[r2SCAN meta-GGA] interstitial H near the a-Al2O3/a-SiO2 interface, 4.9 Å into the amorphous Al2O3 from interface 2, bonded to 1 O at charge +1, bonded to 2 Al at charge -1 (remark: one site in one model; shallow levels aren't counted; includes a wider rearrangement of the stack): energetically favored charge state with the Fermi level at the top of the valence band of amorphous Al2O3 = 1 e, stable charge state with the Fermi level at the conduction band minimum of a-Al2O3 = -1 e